Computed values

monoanion [PbCl$_{3}$(H$_{2}$O)]⁻ in water solution, seesaw geometry, singlet state by B3LYP-D4/C-PCM with 12 explicit outer waters => mean bond length from Pb to Cl 2.791 Å, mean bond length from Pb to water 2.809 Å, number of hydrogen bonds donated to the outer waters 2, number of hydrogen bonds accepted from the outer waters 7